Simulation summary

r2SCAN predicts that amorphous Zr68Nb22B10 (remark: a learned potential made the glass) has a density of 6.78 g/cm³.

r2SCAN+rVV10 gives a-Al25.3Mg13.9Si3O57.8 (remark: a learned potential made the glass) a density of 3.05 g/cm³.

r2SCAN gives amorphous titanium-lanthanum-niobium alloy (55 at.% Ti, 27 at.% La and 18 at.% Nb) (remark: a learned potential made the glass; the alloy has partly unmixed) a density of 5.87 g/cm³.

r2SCAN+rVV10 predicts that a-Al20.6Ti14Si2.2O63.2 (remark: a learned potential made the glass) has a density of 3.485 g/cm³, a Young's modulus of 143.537 GPa, a mean coordination of the cations of 5.000, a mean bond length of 1.858 Å and a formation energy of -3.230 eV/atom.

r2SCAN gives amorphous cobalt-iron-silicon-boron alloy (62 at.% Co, 19 at.% Fe, 5 at.% Si and 14 at.% B) (remark: a learned potential made the glass) a density of 8.04 g/cm³.

r2SCAN+rVV10 predicts that a-Zn15.2Sn9.8W6.5Si4.7O63.8 (remark: a learned potential made the glass) has a density of 5.70 g/cm³.

r2SCAN+rVV10 predicts that amorphous B54Al28Mg13Si5 oxynitride with 25% N (remark: a learned potential made the glass) has a density of 2.524 g/cm³, a Young's modulus of 86.979 GPa, a mean coordination of the cations of 3.687, a mean bond length of 1.674 Å and a formation energy of -2.316 eV/atom.

r2SCAN+rVV10 gives amorphous Sb34As13Se53 (remark: a learned potential made the glass) a density of 5.14 g/cm³.

a learned potential gives amorphous Si57Al43 oxynitride with 36% N a density of 2.799 g/cm³, a number density of 83.486 atoms/nm³ and a mean coordination of the cations of 4.122.

r2SCAN predicts that amorphous tungsten-nickel-aluminum alloy (52 at.% W, 37 at.% Ni and 11 at.% Al) (remark: a learned potential made the glass; some cells are partly ordered) has a density of 14.4 g/cm³.

r2SCAN+rVV10 predicts that a-Ta16.9Al11.3Zr4.2O67.6 (remark: a learned potential made the glass) has a density of 6.221 g/cm³, a Young's modulus of 103.018 GPa, a mean coordination of the cations of 5.311, a mean bond length of 1.936 Å and a formation energy of -3.145 eV/atom.

r2SCAN+rVV10 gives amorphous germanium-silicon-selenium (40 at.% Ge, 8 at.% Si and 52 at.% Se) (remark: a learned potential made the glass) a density of 4.508 g/cm³, a Young's modulus of 29.149 GPa, a mean coordination of 2.940, a mean bond length of 2.457 Å and a formation energy of -0.170 eV/atom.

r2SCAN+rVV10 gives an amorphous solid of 32.9% BaO, 13.3% Bi2O3, 53.8% SiO2 by moles (remark: a learned potential made the glass) a density of 5.10 g/cm³.

r2SCAN gives amorphous Fe71B24Si5 (remark: a learned potential made the glass) a density of 7.085 g/cm³, a mean coordination of 12, a mean bond length of 2.437 Å and a formation energy of -0.026 eV/atom.

r2SCAN+rVV10 predicts that amorphous Zr87Ti13 oxide (remark: a learned potential made the glass) has a density of 5.37 g/cm³.

r2SCAN+rVV10 predicts that a-Bi20.8La10Hf7.7O61.5 (remark: a learned potential made the glass) has a density of 7.89 g/cm³.

r2SCAN+rVV10 predicts that a-Al33.9Nb2.7Ti1.9O61.5 (remark: a learned potential made the glass) has a density of 3.408 g/cm³, a Young's modulus of 148.609 GPa, a mean coordination of the cations of 4.748, a mean bond length of 1.833 Å and a formation energy of -3.193 eV/atom.

r2SCAN+rVV10 gives amorphous germanium-arsenic-selenium (42 at.% Ge, 27 at.% As and 31 at.% Se) (remark: a learned potential made the glass) a density of 4.842 g/cm³, a Young's modulus of 35.575 GPa, a mean coordination of 3.103, a mean bond length of 2.465 Å and a formation energy of -0.024 eV/atom.

r2SCAN predicts that amorphous Mo52B24Al18W6 (remark: a learned potential made the glass) has a density of 8.476 g/cm³, a mean coordination of 11.903, a mean bond length of 2.675 Å and a formation energy of -0.037 eV/atom.

r2SCAN+rVV10 predicts that amorphous Ge75Nb18Bi7 oxide (remark: a learned potential made the glass; the cells have voids) has a density of 3.99 g/cm³.

r2SCAN+rVV10 gives amorphous germanium-antimony-tellurium-selenium (32 at.% Ge, 16 at.% Sb, 21 at.% Te and 31 at.% Se) (remark: a learned potential made the glass) a density of 5.247 g/cm³, a Young's modulus of 26.134 GPa, a mean coordination of 2.847, a mean bond length of 2.621 Å and a formation energy of -0.058 eV/atom.

r2SCAN predicts that amorphous Fe70B15Cr15 (remark: a learned potential made the glass) has a density of 7.26 g/cm³.

r2SCAN+rVV10 predicts that amorphous Al56Lu33Ti11 oxide (remark: a learned potential made the glass) has a density of 5.58 g/cm³.

r2SCAN+rVV10 gives a-Zr31.6Al2O66.3 (remark: a learned potential made the glass) a density of 5.40 g/cm³.

r2SCAN+rVV10 predicts that a-Si24.5Ti5.4Al4.1O66 (remark: a learned potential made the glass) has a density of 2.486 g/cm³, a Young's modulus of 74.152 GPa, a mean coordination of the cations of 4.084, a mean bond length of 1.673 Å and a formation energy of -3.013 eV/atom.

r2SCAN+rVV10 gives a-B18.5P9.1Si7.3O65.1 (remark: a learned potential made the glass) a density of 2.24 g/cm³.

r2SCAN+rVV10 predicts that a-Hf25Si13.5O30.8N30.8 (remark: a learned potential made the glass) has a density of 7.74 g/cm³.

r2SCAN+rVV10 gives a-Hf25.4Si9.9O53.1N11.7 (remark: a learned potential made the glass) a density of 7.700 g/cm³, a Young's modulus of 135.027 GPa, a mean coordination of the cations of 5.597, a mean bond length of 2.024 Å and a formation energy of -3.096 eV/atom.

r2SCAN+rVV10 predicts that amorphous Zr59Ti31Ta10 oxide (remark: a learned potential made the glass) has a density of 5.328 g/cm³, a Young's modulus of 122.195 GPa, a mean coordination of the cations of 6.181, a mean bond length of 2.062 Å and a formation energy of -3.476 eV/atom.

r2SCAN+rVV10 gives amorphous Ta16Zr15La5Te64 oxide (remark: a learned potential made the glass) a density of 5.851 g/cm³, a Young's modulus of 57.092 GPa, a mean coordination of the cations of 4.675, a mean bond length of 2.029 Å and a formation energy of -1.954 eV/atom.

r2SCAN+rVV10 gives a-Si27.9Al12.5O29.8N29.8 (remark: a learned potential made the glass) a density of 2.96 g/cm³.

a learned potential predicts that a-Si15.3Al10.6Ta10.6O45.2N18.4 has a density of 4.451 g/cm³, a number density of 74.361 atoms/nm³ and a mean coordination of the cations of 4.417.